Hg2Te2Se3S in Cm, under biaxial strain of -1.5% in the (001) plane; r²SCAN+D3(BJ) (remark: without LO-TO splitting); highest phonon wavenumber at q = 0 (without LO–TO splitting) 305 cm-1
zincblende CdSe, -3% strain applied along the [110] axis; PBE0; lowest Γ-point phonon frequency excluding acoustic modes (imaginary reported as negative) 163.9 cm-1
VMnZn in I4mm; PBEsol; lowest Γ-point phonon frequency excluding acoustic modes (imaginary reported as negative) 164.5 cm-1
PdAgC2 in P63/mmc, at the lattice parameters of PdAgO2; LDA; mean density of states in a window of roughly ±0.2 eV centred on E_F 0.860 states/eV per atom
TiVC in I41md; SevenNet-l3i5 (machine-learned potential) (remark: doubtful: it relaxed to a cell whose proportions differ from the given one's by over 8%); E_form -0.58 eV/atom
Al4NAs3 in Amm2; r²SCAN+D4 (remark: doubtful: the average over energy may be far from the value at the Fermi level itself, and can even change the other way); mean density of states in a window of roughly ±0.2 eV centred on E_F 0.076 states/eV per atom
Cr3WSb8 in P422, -3.6% (110) biaxial strain, out-of-plane dimension fixed; HSE06; calculated bandgap 0.00 eV
Li2H6PtO6 in P-3, -0.75% biaxial strain in the (0001) plane; rVV10 (remark: without LO-TO splitting); highest phonon wavenumber at q = 0 (without LO–TO splitting) 3403 cm-1
Sc3AlN4 in Pm-3m, +1.5% biaxial strain in the (001) plane; PBEsol; volume per atom 10.8 Å^3/atom
MnS in I-4m2; SCAN+rVV10; E_form -1.10 eV/atom; vs experimental value: MnS (amorphous): formation enthalpy = -213.8 kJ/mol, or -1.108 eV/atom (298 K, pink form)
LiScSnPbO6 in R3; r²SCAN+rVV10; volume per atom 11.9 Å^3/atom
In2Ga2As3Sb in R3m; PBEsol; volume per atom 26.9 Å^3/atom
Hf2ZrC in C2/m; LDA (remark: doubtful: it includes the strain energy of another functional's geometry); E_mix (ref. Zr3C and Hf3C, both Immm) 7.875 meV/atom
Ti3TaIn2 in P4/mmm; PBEsol; elastic stiffness constant C33 150.1 GPa; elastic stiffness constant C44 91.70 GPa; intraband plasma frequency ω_p (isotropic average) 3.124 eV; unscreened plasma energy in the basal plane 3.724 eV; free-carrier plasma energy in the c direction 1.238 eV; product of resistivity and electron mean free path, averaged over directions 19.14 10⁻¹⁶ Ω m²
Rb2LaBiTe2S2 in P2/m; HSE06; average electron effective mass 0.24 m_e
Al7InO12 in Pm; AK13; average electron effective mass 0.67 m_e